## Sr$_3$PdIn$_3$Sn$_2$ [P$\bar{6}$2m]
r2SCAN results
mean atomic volume: 28 A^3/atom